First-principles data

Calculations on ordered Ba0.5Ca0.5Mn2Sb2 (space group Pm, #6) with WC yield a magnetic moment of 0.94 Bohr magnetons per atom.
Calculations on Rh1 Ta1 (space group P2_1/m, #11) with PBEsol (remark: without LO-TO splitting) yield a highest optical phonon frequency at Γ of 212 1/cm.
With PET-MAD-S 1.6 (machine-learned potential), we obtain for Ge1 Nb1 (space group Immm, #71) (uniaxial [100] strain of +0.75%) an E(ε) − E(0) of 0.264 meV/atom and a uniaxial tensile stress (negative in compression) of 0.651 GPa.
With r²SCAN, we obtain for Ba2 Mn1 S6 U1 (space group Fm-3m, #225) (uniaxial [110] strain of +1%) a V/N of 25.1 Å3/atom.